Compound & Space group & Method & Mixing enthalpy with respect to P-43m Ba4O3 and P-43m Sr4O3 [meV per atom] \\
\hline
Ba3SrO3 & R3m & vdW-DF-C09 & 4.835 \\